Computed values

- germanium (Ge) [Ia-3, cubic], (1 1 0) surface plane, H-terminated 9.8 Å slab: optB86b-vdW (remark: doubtful: it includes the strain energy of another functional's geometry) γ (relative to bulk and molecular H2) 0.667 J/m²
- SiGe [P3m1, trigonal], (11-20) surface plane, H-terminated 6.0 Å slab: r²SCAN+SOC (remark: doubtful: it includes the strain energy of another functional's geometry) γ (relative to bulk and molecular H2) 0.223 J/m²